Calculated properties

Task: estimate the ωB97M-V/SMD//B3LYP-D4 with no outer waters result for the [Ti(C7H4O3)(OH)4]²⁻ anion in water (octahedral, singlet, ligand bound by 1 carboxyl O and 1 phenolic O; ligand, in any protonation state: salicylate).
Answer: IAO charge on Ti 1.47 e, intrinsic atomic orbital charge on the salicylate ligand -1.34 e, average IAO charge per hydroxide ligand -0.53 e and most positive IAO partial charge among the hydrogen atoms 0.382 e